First-principles data

the protolytic elimination of HCl from WO(OH)3Cl + H2O to form WO(OH)4 in the gas phase was studied in PW6B95-D3(BJ)//ωB97X-D3(BJ) (remark: the same calculation in ωB97M-V missed its lab check on activation energies; the saddle lies below the separated products), where its activation enthalpy at 298 K relative to the separated reactants on the singlet surface equals 4.4 kJ/mol.
The reaction La(HCOO)3* → La vacancy + La(HCOO)3(g) at a top La atom (originally bonded to 8 Cl) on LaCl3(10-10) (1.96 nm² cell) was studied in r²SCAN+rVV10 (remark: not checked against measurements), where its energy required for desorption of the etch product equals 5.03 eV.